aqueous equilibrium [Sc(H2O)7]³⁺ + Cl⁻ ⇌ [ScCl(H2O)7]²⁺ by ωB97M-V/SMD//B3LYP-D4 with 12 explicit outer waters (remark: this method missed its lab check; the method's mean absolute error on like measurements is 1.8 log units) → log K for binding at 25 °C -3.7, standard Gibbs free energy of reaction at 25 °C 21.0 kJ/mol
complexation equilibrium [HfF2(H2O)6]²⁺ + F⁻ ⇌ [HfF3(H2O)5]⁺ + H2O in water by ωB97M-V/SMD//B3LYP-D4 with 12 explicit outer waters (remark: this method missed its lab check; the method's mean absolute error on like measurements is 1.8 log units) → log K for binding at 25 °C 7.8, standard Gibbs free energy of reaction at 25 °C -44.7 kJ/mol